Simulation summary

Calculations on the band of the rock of CH3 bonded to N (mixed with the bend of NH bonded to Hf and N; the lower in wavenumber of 2 such; one mode per cell) at the reacting site after the step O-HfCl3* + Me2NNH2 → O-HfCl2(NHNMe2)* + HCl (earlier: HfCl4 binds at O-H and loses Cl as HCl) on α-cristobalite SiO2(101) surface with 4.9 single silanol groups per nm² (1.6 nm² surface cell) with r2SCAN+rVV10 (remark: the product may have lower forms) yield an assigned motion's contribution to the vibrational band of 66 %.